Calculated properties

compound  symmetry  case  theory  remark  result
Cu  Fm-3m  close-packed A-step edge (square microfacet) on the (111) face, not reconstructed, height of one monolayer  r2SCAN+rVV10 on rescaled PBEsol geometries  this method missed its lab check; not resolved from 1  step-edge energy per unit length normalised by that of the close-packed B-type edge (triangular microfacet) 1.05
Ni  Fm-3m  open [11-2] step on the (111) surface, not reconstructed, height of one monolayer  RPBE on rescaled PBEsol geometries  the same calculation in r2SCAN+rVV10 missed its lab check  step-edge energy per unit length normalised by that of the close-packed B-type edge (triangular microfacet) 1.21; isolated-step energy per unit length (extrapolated from terrace widths of 4.9 to 12.2 Å) 156.8 meV/Å